Calculations on cubic Mn<sub>3</sub>Fe<sub>8</sub>Si<sub>5</sub> (#221) with MACE-MPA-0 (machine-learned potential) yield a V/N of 10.7 Å³ per atom. Calculations on zinc-blende Sn<sub>0.5</sub>Ge<sub>0.5</sub> with r²SCAN yield an a of 6.127 Å, a density ρ of 5.525 g/cc, an avg. NN distance r<sub>NN</sub> of 2.653 Å and an average bond length from Ge to its 4 closest atoms of 2.653 Å. Calculations on monoclinic CaTi<sub>2</sub>WO<sub>8</sub>(1 0 0) surface (#12) (3.5 Å thick layer) with PET-OMAD-S (machine-learned potential) yield a surface energy of 1.60 J/m2. Calculations on the (100) surface of YZnRhGe2 (I-4m2) (8.0 Å film) with HSE yield a computed bandgap energy of 0.00 eV. With MS-PBEl, we obtain for monoclinic ordered CdSn<sub>0.25</sub>Ge<sub>0.75</sub>As<sub>2</sub> (#5) a computed bandgap energy of 0.00 eV. With GGA-PBEsol, we obtain for the (100) surface of Mn3Co4Ga (I4/mmm) (9.9 Å film) a surface energy of 2.67 J/m2. Calculations on tetragonal CdInAlSe<sub>4</sub> (#82) with DD-RSH-CAM yield a computed largest energy gap near the Fermi level of 2.849 eV and a computed ε(lowest unoccupied) − ε(highest occupied) of 2.849 eV. Calculations on Mg on the Ga site (site 2 of 7) in monoclinic ordered In<sub>0.125</sub>Ga<sub>0.875</sub>N (#6) (1 of 14 replaced) with GGA-PBEsol yield a substitutional energy of 1.08 eV. With PET-MAD-S 1.6 (machine-learned potential), we obtain for the (001) surface of Ta8Pt (Fmmm) (20.5 Å film) a surface energy of 2.84 J/m2. With GGA-PBEsol, we obtain for Cd on the In site (site 2 of 2) in monoclinic In<sub>2</sub>GaP<sub>3</sub> (#4) (1 of 8 replaced) a substitutional energy of 0.91 eV. With rVV10, we obtain for triclinic ordered PtSe<sub>1.5</sub>Te<sub>0.5</sub> (#1) a density of electronic states g(E) within roughly 0.4 eV on either side of the Fermi level of 0.332 states/eV per atom. Calculations on Sn6Ru4Ce (#121) with LDA (remark: doubtful: it includes the strain energy of another functional's geometry) yield a formation enthalpy of -0.34 eV atom⁻¹. Calculations on a neutral missing Sn atom (site 3 of 3) in tetragonal Ba<sub>2</sub>AgZn<sub>3</sub>Sn<sub>4</sub> (#115) (30-atom simulation cell, with respect to the elemental phases) with GGA-PBEsol yield an energy of formation of 1.86 eV. Calculations on a (11-20) film of SrPdSb (about 9 Å thick (on the ordered crystal's own axes)) with GGA-PBEsol yield a WF of 3.90 eV. Calculations on tetragonal TiVC (#119) with MACE-MPA-0 (machine-learned potential) yield a V/N of 12.1 Å³ per atom. With GGA-PBEsol, we obtain for a sheet of VPtS4 (C2/m) (1 layer) a density of electronic states g(E) within roughly 0.2 eV on either side of the Fermi level of 0.269 states/eV per atom, a degree of spin polarisation around E<sub>F</sub> of 75.70 % and a largest single-site spin moment (m<sub>max</sub>) of 1.192 μB.